Simulation summary

formula & space group & case & functional & remark & solute-vacancy binding energy (positive if they attract) [eV] \\
\hline
tetragonal Ru$_2$Al$_3$ & I4/mmm & palladium diffusion by exchange with a vacancy, occupying the Ru lattice site, associated with a missing Ru atom & PBEsol on r2SCAN geometries & not checked against measurements & 0.17 \\
W2C & P-31m & Mg migration by the vacancy mechanism, on W's site, paired with a vacancy of W & RPBE on r2SCAN geometries & not checked against measurements & 0.06 \\